crystal & symmetry & method & result \\
\hline
rhombohedral Li$_{3}$CrF$_{6}$ & #146 & r2SCAN+U & mean atomic volume 9.7 A^3/atom \\
rhombohedral DyPaN$_{2}$ & #166 & DFT-PBEsol & PBEsol temperature derivative of pressure at constant volume and 300 K 3.72 MPa/K; magnitude of the PBEsol mean coefficient of linear thermal expansion α$_{L}$ at 300 K 6.3 10⁻⁶/K \\
hexagonal Rb$_{6}$HgTe$_{4}$ & #186 & r2SCAN+rVV10 & heat of formation -1.09 eV/atom \\
hexagonal CaRh$_{4}$Si$_{6}$ & #187 & DFT (r2SCAN) & density ρ 6.32 g/cm^3; formation energy with respect to competing phases 118 meV per atom; cohesive energy (E$_{coh}$) 5.38 eV/atom; D(E$_{F}$) 0.20 per eV per atom \\